In the lab, AlN (hexagonal, P63mc) shows a band gap of 6.28 eV (0 K).
Task: estimate the HISS result for AlN in Fm-3m.
Answer: calculated band gap E_g 7.18 eV

Task: estimate the r²SCAN-L result for tetragonal HfPt2Au in #139.
Answer: formation energy -0.86 eV per atom

Task: estimate the DFT-HSE06 result for rhombohedral MgSn2Zn2O5 in #160.
Answer: formation energy -1.37 eV per atom

Q: What does DFT-HSE06 give for Zr6Mn2FeRh3 in Cmmm?
A: The calculated band gap E_g is 0.00 eV.